## a-HfO₂ (6.7 F/nm²), F atom (bonded to H, and to Hf of the surface; donating an H bond to F) of intact adsorbed HF, at a coverage of 0.84/nm²
HSE06 ΔSCF on r²SCAN+rVV10 geometries results
remark: not checked against measurements; one small patch, and a learned potential made the glass; the surface is metastable, as it has a lower form; at best metastable, as a reacted form is lower; a bond of the surface opens
F 1s XPS chemical shift referenced to the F atom bonded to H in the free HF molecule: -1.42 eV

## bare monoclinic ZrO2(-111), F atom (bonded to Cl) of intact adsorbed ClF3, coverage 0.75 per nm²
PBEsol ΔSCF on r²SCAN+rVV10 geometries results
remark: not checked against measurements; at best metastable, as a reacted form is lower; less sure, as electrons probably drifted into a level that the hole pulls down
F 1s core-electron binding energy shift (ΔCEBE) from F attached to Cl by a bond of 1.61 Å in gaseous ClF₃: -5.28 eV

## clean GaN(10-10) surface, F atom (bonded to W; F-W 1.84 Å; one of 2 alike) of intact adsorbed WF6, at a coverage of 1.01/nm²
r²SCAN ΔSCF on r²SCAN+rVV10 geometries results
remark: not checked against measurements; partly dissociated, with a bond stretched by over 18%; less sure, as electrons probably drifted into a level that the hole pulls down
F 1s XPS chemical shift referenced to the F atom bonded to W in the free WF₆ molecule: -3.15 eV
final-state relaxation contribution to the F 1s chemical shift from fluorine bonded to tungsten in the free WF₆ molecule: -1.90 eV

## chlorine-passivated Si(111) surface with one Cl per outermost Si atom, F atom (bonded to Si of the surface; F-surface Si 1.57 Å; one of 2 alike) of reacted ClF3 (split into Cl (on Si), 2 × F (on Si) and Cl2FSi (with Cl2Si from the slab, with no bond to the surface)), at a coverage of 0.87/nm²
r²SCAN ΔSCF on r²SCAN+rVV10 geometries results
remark: not checked against measurements; other products may be lower
ΔBE F 1s vs. gaseous ClF₃ reference averaged over 3 F atoms bonded to Cl: -0.53 eV
initial-state contribution to the F 1s XPS shift relative to F bonded to Cl in the isolated ClF₃ molecule, averaged over 3 such atoms: -0.34 eV
CLS_FS of F 1s with respect to F bonded to Cl in gaseous ClF₃, a mean over 3 such atoms: -0.19 eV

## bare TiO₂ anatase (101) surface, F atom (bonded to C; one of 4 alike) of intact adsorbed hexafluorobutadiene, at a coverage of 0.86/nm²
r²SCAN ΔSCF on r²SCAN+rVV10 geometries results
remark: not checked against measurements; at best metastable, as a reacted form is lower
E_B(F 1s) minus E_B of F bonded to C in gaseous C₄F₆ (F–C 1.31 Å): -0.30 eV
initial-state part of the F 1s shift (relative to F bonded to C in gaseous C4F6, F-C 1.31 Å): 0.67 eV
final-state (screening) part of the F 1s shift (relative to F bonded to C in gaseous C4F6, F-C 1.31 Å): -0.97 eV

## fluorinated bixbyite In₂O₃(111) surface (3.4 bridging F/nm²), F atom (bonded to 3 In of the surface) of reacted MoF6 (split into F5MoO (with O from the slab, on In) and F (on In)), at a coverage of 0.56/nm²
r²SCAN ΔSCF on r²SCAN+rVV10 geometries results
remark: not checked against measurements; other products may be lower
F 1s XPS chemical shift referenced to the F atom bonded to Mo in the free MoF₆ molecule: -2.90 eV
initial-state contribution to the fluorine 1s chemical shift from fluorine bonded to molybdenum in MoF₆ vapour: -1.60 eV
final-state relaxation contribution to the F 1s chemical shift from fluorine bonded to molybdenum in the free MoF₆ molecule: -1.30 eV

## bare Rh(111), F atom (bonded to 3 Rh of the surface) of the adsorbed product of the step WF6 → WF5* + F*, coverage 1.01 per nm²
RPBE ΔSCF on r²SCAN+rVV10 geometries results
remark: not checked against measurements; the product may have lower forms
F 1s BE shift (after adding the work function of the surface without adsorbates, reference: F attached to W in WF₆ vapor): -5.51 eV

## Ge(100)-(2×1):H with H–Ge–Ge–H dimers, F atom (bonded to Ge of the surface; F-surface Ge 1.79 Å) of reacted XeF2 (split into Xe (with no bond to the surface) and 2 × F (on Ge)), at a coverage of 0.78/nm²
PBEsol ΔSCF on r²SCAN+rVV10 geometries results
remark: not checked against measurements; other products may be lower
F 1s XPS chemical shift referenced to the F atom bonded to Xe in the free XeF₂ molecule: -2.31 eV